Crystal  Symmetry  Case  Method  Remark  Result
amorphous InZnO_x (In/Zn = 2/1)  -  Zn atom (bonded to 4 O at 1.90 to 2.09 Å) (the lower in coupling of 2 such), defect-free, quenched sample 7  LAK on r²SCAN geometries  such values missed their lab check; a learned potential made the glass  ⁶⁷Zn quadrupolar coupling constant C_Q -25.0 MHz
TaAs (tantalum arsenide)  I4₁md  freestanding 1.17 nm (001) film, 8 atomic layers, unlike faces with the top one Ta-terminated, with 8.4 F atoms/nm² adsorbed in an ordered layer on the top face  r²SCAN  not checked against measurements; for the clean film: magnetic here, unlike the bulk, perhaps spuriously  energy of adsorption per fluorine atom from 1/2 F₂, negative when bound, neglecting zero-point vibrations -5.05 eV
HfO₂ (hafnium dioxide)  Pca2₁  F–C defect pair (F_O–C_O), charge 0, spin 1/2, on the O site with 3 Hf at a mean 2.10 Å and the O site with 4 Hf at a mean 2.18 Å, about C1 symmetry, nucleus: Hf with 6 O at 2.07 to 2.30 Å and 1 C at 2.23 Å, 2.23 Å from the atom with the most spin  r²SCAN on HSE06 geometries  this charge is never the stable one; the electron may be partly the host's own  integrated spin magnetization in the atom's Voronoi volume 0.046 electrons
Re (rhenium)  P6₃/mmc  freestanding 1.34 nm (0001) film, 6 atomic layers, 300 K, current along [1-100]  r²SCAN  not checked against measurements  width-normalised ballistic conductance for a chemical potential shift of -0.2 eV 24.5 G₀/nm; width-normalised ballistic conductance for a chemical potential shift of -0.1 eV 22.1 G₀/nm; width-normalised ballistic conductance for a chemical potential shift of +0.1 eV 18.3 G₀/nm; width-normalised ballistic conductance for a chemical potential shift of +0.2 eV 16.4 G₀/nm
a-Al₂O₃/a-InGaZn₄O₇ stack  -  O atom (bonded to 1 Ga at 1.89 Å and 3 Zn at 1.91 to 2.08 Å; 2.9 Å from the defect's centre; 3.8 Å into the amorphous InGaZn4O7 from the interface) at an O vacancy (charge 0; 1.0 Å into the amorphous InGaZn4O7 from the interface) in a stack  HSE06 ΔSCF  atoms' shifts narrowly missed their lab check; one small model of the interface; includes a wider rearrangement of the stack; atoms move off their sites  O 1s core-electron binding energy shift (ΔCEBE), zeroed at the interior average of the amorphous InGaZn₄O₇ film without the defect 0.41 eV
GeO₂/Ge(001) interface  -  Ge atom (bonded to 4 Ge at 2.45 to 2.78 Å; 4.4 Å from the defect's centre; 5.2 Å into the Ge from the interface) at interstitial H (charge -1; 7.8 Å into the Ge from the interface) in a stack  r²SCAN ΔSCF on HSE06 geometries  atoms' shifts narrowly missed their lab check; one small model of the interface  Ge 2p CLS vs. the average BE inside defect-free Ge -0.77 eV
the reaction NiCp(NO)* → Ni(Cp)* + NO* on Si-terminated NiSi2(111) precovered with 7.8 Cl per nm²  -  1.15 nm² cell  rev-vdW-DF2  this method missed its lab check on clean surfaces' barriers; the surface itself rearranges; the layer rearranges into a higher form than its reference, and a lower one may exist; any barrier to entering the layer is left out; only an estimate, as no saddle converged  ETS relative to the gas-phase reactant 0.71 eV
orthorhombic Hf0.5Zr0.5O2 between TiN(111) electrodes with 5.6 more O per nm²  -  O atom (bonded to 3 Ti at 2.18 to 2.19 Å and 2 Zr at 2.27 to 2.36 Å; 2.9 Å from the defect's centre; 1.3 Å outside the electrode's outer plane that the polarization points away from) at H on O's site (1.2 Å outside the electrode's outer plane that the polarization points away from) in a stack  LAK ΔSCF on r²SCAN geometries  atoms' shifts narrowly missed their lab check; one small model of the interface; the oxide has a head-to-head domain wall; the shift's zero is unsure by a few tenths of an eV  chemical shift of the O 1s line relative to its mean in defect-free orthorhombic Hf₀.₅Zr₀.₅O₂ 3 to 5.5 Å from the metal -0.35 eV
ordered Hf₀.₅Zr₀.₅O₂  Pc  Mg–C defect pair (Mg_Hf–C_O), polar orthorhombic phase, Hf and Zr in alternate (001) planes, charge -1, spin 1/2, on the O site with 2 Hf and 1 Zr at a mean 2.11 Å, about C1 symmetry, nucleus: Zr with 7 O at 2.02 to 2.28 Å and 1 C at 2.54 Å, 2.54 Å from the atom with the most spin  HSE06  the isotropic part is numerically unsure by about 3 MHz; the isotropic part lacks core polarization  A(⁹¹Zr) principal value (smallest in magnitude) 5.42 MHz; ⁹¹Zr hyperfine interaction tensor eigenvalue of second-largest magnitude 8.85 MHz; largest-magnitude principal value of the ⁹¹Zr hyperfine tensor 10.5 MHz
P adsorbed on Co/Si-terminated CoSi₂(110)  -  1.2 P atoms/nm², most stable site  rev-vdW-DF2  -  P vib. freq. (fixed host, min. of 3 modes) 176 cm^-1; P vib. freq. (fixed host, 2nd highest of 3 modes) 238 cm^-1; wavenumber ν̃ of the highest of three localised phosphorus vibrations in a static lattice 349 cm^-1
H2O2 adsorbed on bare β-Si3N4(0001)  -  coverage 0.67 per nm², reacted: split into 2 × OH (on Si), 1 O-O bond opened  RPBE-D3//r²SCAN+rVV10  not checked against measurements; the surface is metastable, as it has a lower form; other products may be lower  reactive adsorption energy relative to the gas-phase molecule (negative = exothermic) -5.98 eV
4H-silicon carbide  -  vacancy–N defect pair (V_Si–N_C), on the hexagonal site of C and the quasi-cubic site of Si, net spin 1 μB at charge -2 and 0 μB at charge -3  r²SCAN  such energies were too low in their lab check  E_opt (vertical), electron photoionization to the conduction band from charge -3 0.57 eV; vertical emission energy for radiative hole capture at charge state -3 2.04 eV
ZB gallium(III) arsenide  -  H–As defect pair (Hᵢ–As_Ga), charge 0, spin 1/2, about C3v symmetry, nucleus: Ga with 4 As at 2.44 to 2.46 Å and 1 H at 2.62 Å, 2.46 Å from the atom with the most spin, mean of 3 alike  PBEsol on HSE06 geometries  this charge is never the stable one; the isotropic part lacks core polarization  ⁶⁹Ga isotropic hyperfine coupling -17.0 MHz; b(⁶⁹Ga) (axial hf term, A∥ = a + 2b) -0.02 MHz
Al₂SiO₅ on (0001)-oriented GaN  -  O atom (bonded to 1 Si at 1.62 Å and 2 Al at 1.81 to 2.09 Å; 3.1 Å from the defect's centre; 3.1 Å into the amorphous Al2SiO5 from the interface at the Ga face (0001) of GaN) at a Ga dangling bond (backed by three N) with added OH (charge 0; 0.2 Å into the amorphous Al2SiO5 from the interface at the Ga face (0001) of GaN) in a stack  HSE06  one small model of the interface  ground-state intrinsic atomic orbital (IAO) charge on the oxygen atom -0.88 e
amorphous InGaO_x (In/Ga = 1/1)  -  O atom (bonded to 4 In; 2.23 Å from the defect) at interstitial H (charge -1; as H on metal; nearest metals Ga at 1.5 Å, In at 2.0 Å, In at 2.8 Å, Ga at 3.1 Å and In at 3.5 Å)  HSE06 on r²SCAN geometries  such values missed their lab check; a learned potential made the glass; usually not the lowest form at this charge  ¹⁷O quadrupole coupling constant (C_Q) 2.17 MHz
initially bare anatase TiO2(001), after replacing 3.1 O per nm² by S  -  1.28 nm² cell  r²SCAN+rVV10  the starting surface has a lower form  number of back bonds broken in the simulation cell 0
Si2CN4  Aea2  Er on C's site  DD-RSH-CAM  this charge state isn't settled  nearest-neighbour distance dNN of Er (neighbour: N), charge +3 2.21 Å; magnitude of the Er displacement from its lattice site for defect charge +3 2.17 Å; nearest-neighbour distance dNN of Er (neighbour: N), charge +1 2.12 Å; magnitude of the Er displacement from its lattice site for defect charge +1 1.85 Å; nearest-neighbour distance dNN of Er (neighbour: N), charge 0 1.96 Å; magnitude of the Er displacement from its lattice site for defect charge 0 1.71 Å
K on Pd's site in amorphous Pd80Si20  -  mean over sites  r²SCAN  not checked against measurements; a learned potential made the glass  E_sub with μ_K and μ_Pd set to the bulk elements 2.09 eV
α-cristobalite SiO₂(101) with a single-silanol density of 4.9 nm⁻²  -  reaction O-AlMeCl* + N2H4 → O-AlCl(NHNH2)* + CH4 (co-reactant's ligand exchange; following O-H* + AlMe2Cl → O-AlMeCl* + CH4; the grafted Al is bonded to one O and one OH of the surface), 1.63 nm² cell  r²SCAN+rVV10  includes a rearrangement of the surface  change in zero-point energy upon adsorption, before any reaction 0.08 eV
a single Si adatom on monolayer 1T-HfSe2  -  -  transition-state theory on PBEsol with r²SCAN+rVV10's prefactor  the same calculation in r2SCAN+rVV10 missed its lab check on barriers  hop frequency per pathway in the easiest direction at 25 °C 350 s⁻¹; hop frequency per pathway in the easiest direction at 100 °C 39000 s⁻¹; hop frequency per pathway in the easiest direction at 250 °C 8.6e+06 s⁻¹; hop frequency per pathway in the easiest direction at 400 °C 1.7e+08 s⁻¹
bixbyite scandium(III) oxide  -  N–N defect pair (N_O–N_O), charge +1, C2 symmetry  RPBE at r²SCAN's lattice  -  bond length r(N–N) in the defect center 1.372 Å
c-indium sesquioxide  -  Mg–Al defect pair (Mg_In–Al_In), charge 0, spin 1/2, on the In site with 6 O at a mean 2.18 Å and the In site with 6 O at a mean 2.19 Å, about C1 symmetry  DD-PBE0 on HSE06 geometries  a lower, rearranged state exists  total spin-up minus spin-down population of the Al atoms -0.01 electrons; total spin-up minus spin-down population of the In atoms -0.01 electrons; total spin-up minus spin-down population of the Mg atoms 0.00 electrons; total spin-up minus spin-down population of the O atoms 1.03 electrons
the aqueous cleavage of the Si-O bond of Si(OSiH3)F2-OSiH3 (a cluster model of SiO2) by F⁻  -  6 further explicit waters, etchant at 1 mol/L, associative path  r²SCAN-D4/SMD//B3LYP-D4  this method missed its lab check  reactant-complex free energy at 25 °C, referenced to the free reactants 11.0 kJ/mol; free-energy difference at 25 °C (first intermediate, an adduct, minus separated reactants) -16.4 kJ/mol; Gibbs free energy change ΔG on going from the separated reactants to the second TS (Si–O bond formation) at 25 °C 10.5 kJ/mol; relative free energy at 25 °C of the adduct formed as the second intermediate, with the sum of the isolated reactants set to zero -6.0 kJ/mol; ΔG(separated reactants → TS3) at 25 °C with 2 H transfers in TS3 14.2 kJ/mol; free energy of adduct intermediate IM3 with respect to the isolated reactants at 25 °C 5.9 kJ/mol
Ge(100)-(2×1) with H-Ge-Ge-H surface dimers  -  reaction Ge-H* + BCl3 → Ge-Cl* + BHCl2 (ligand's swap with surface hydrogen), 1.28 nm² cell  r²SCAN+rVV10  -  new Ge-Cl bond length in the product 2.19 Å
HfSiO₄ (hafnium orthosilicate)  I4₁/amd  H–La defect pair (Hᵢ–La_Hf), charge +2, spin 1, about C1 symmetry, nucleus: Hf with 8 O at 2.03 to 2.30 Å, 2.09 Å from the atom with the most spin  r²SCAN on HSE06 geometries  the defect's images may have set the spin's place; the isotropic part lacks core polarization  Hf-177 isotropic HFCC -8.06 MHz; ¹⁷⁷Hf anisotropic hyperfine parameter b (A∥ = a + 2b) -0.28 MHz
a-La₂Hf₂O₇  -  reaction Hf-O + NH3 → Hf-NH2 + H-O of one molecule with one Hf-O bond, at one 2.02 Å bond picked as typical, with the attacked Hf bonded to 6 O, and the leaving O to 2 Hf and 1 La at angles of 104° and 138° to the bond  r²SCAN+rVV10  not checked against measurements; a learned potential made the glass; other bonds change too; the search is unsure in glasses with a metal  pre-reaction complex (PRC) formation energy from the free gas molecule and the empty glass host 1.06 eV
antiferrodistortive strontium titanium oxide  -  Co replacing Ti (Co_Ti), net spin 4 μB at charge -1 and 3 μB at charge -2  r²SCAN + one-dimensional multiphonon theory with HSE06 coupling  the spin is unsure; a lower electronic state was found; a real capture probably passes through an excited state; depends on the cell's size; may include a distortion of the host itself; from an extrapolated curve; other routes probably dominate; such values missed their lab check badly, and real capture can be far faster  direct non-radiative multiphonon capture cross-section for holes at 300 K, defect initially in charge state -2 9.1e-16 cm²
In-substituted perovskite BaZrO₃ (1 In_Zr + 1 H_i per 8 f.u.)  -  lowest arrangement found, stress-free, space group Pm  DD-PBE0 on r²SCAN+rVV10 geometries  not checked against measurements  calculated energy band gap 5.1 eV
Ge-Ge bond cleavage in Ge(GeH₃)₂(OH)-GeH₃ (a cluster model of germanium) by NH₂O⁻ in aqueous solution  -  3 further explicit waters, etchant at 1 mol/L, associative path  r²SCAN-D4/SMD//B3LYP-D4  this method missed its lab check; no saddle was found, so a constrained structure stands in for it  ΔG(TS2, Ge–Ge cleavage) vs. separated reactants at 25 °C 65.3 kJ/mol
Ti2CN  I41/amd  V migration by the vacancy mechanism, an ordered alloy, on Ti's site, paired with a vacancy of Ti  RPBE on r²SCAN geometries  the same calculation in r2SCAN missed its lab check; diffusion in real samples may be far faster  equilibrium-vacancy diffusion activation energy with μ_Ti set to bulk Ti 9.01 eV
pristine monoclinic ZrO₂(1̄11)  -  F atom (in F3S; bonded to S, and to Zr of the surface; F-S 1.86 Å, F-surface Zr 2.29 Å) of reacted SF4 (split into F3S (on O and Zr) and F (on Zr)), coverage 0.75 per nm²  r²SCAN+rVV10  other products may be lower  height relative to the topmost heavy atom of the surface before adsorption 1.1 Å
elementary step MoO₂Cl₂* → MoO₂Cl* + Cl* on the Si termination of Mo₃Si(110) at 14.8 nm⁻² H precoverage  -  1.35 nm² cell  r²SCAN+rVV10//rev-vdW-DF2  the same calculation in rev-vdW-DF2 missed its lab check on clean surfaces' barriers; the layer rearranges into a higher form than its reference, and a lower one may exist; an adsorbed state may be short-lived  transition-state energy relative to the adsorbed reactant 0.52 eV